Calculated properties

Ga2Se3 monolayer in the α-In2Se3 structural family, biaxial strain of +2%, optimized from a polar starting geometry, lower metal four-coordinate and upper metal six-coordinate
functional: HSE06 on r2SCAN+rVV10 geometries
remark: not checked against measurements; another form is lower than the polar one
out-of-plane 2D polarization (positive upward): -11.23 pC/m
electrostatic potential step (vacuum above minus below): -1.268 V